DFT results

aqueous [Mo(OH)2(H2O)4]⁺ (octahedral, quartet) was studied in ωB97M-V/SMD//B3LYP-D4 with no outer waters, where its Mo-OH bond order (Wiberg) equals 0.65, its lowest Mo–O(H2O) WBI equals 0.26 and its highest Wiberg bond index (WBI) between Mo and a coordinated water molecule equals 0.32.